At the one-shot HSE06 on r2SCAN+rVV10 orbitals and geometries level, a free-standing (100) slab of monoclinic (P21/c) ZrO₂ with 5 cation layers (bare surfaces) (remark: not checked against measurements; the k-mesh can miss a band edge) shows a χ (from bulk CBM, face with higher E_vac) of 3.19 eV and a bulk-referenced electron affinity (lower-vacuum-level side) of 2.92 eV.
According to PBE0-D3(BJ), the gas-phase reaction Ru(hfac)2(CO)2 + H2 → RuH(hfac)(CO)2 + Hhfac (hfac: hexafluoroacetylacetonato) (remark: not checked against measurements) has a reaction enthalpy at 298 K of 55.2 kJ/mol and a ΔrS(298 K, 1 bar) of 97 J/(mol K).